{"compound": "BAs (F-43m) with Ge on 3.12% of the B sites (1.1×10²¹ cm⁻³)", "system": "periodic array of neutral dopants, at the undoped r2SCAN lattice, no spin-orbit coupling", "method": "TASK on r2SCAN geometries", "remark": "the same calculation in HSE06 missed its lab check", "Drude effective mass of the dopant-free host with as many conduction electrons, modelled with rigid bands [mₑ]": 0.347, "rigid-band unscreened plasma energy of the pristine host at equal electron density [eV]": 2.13}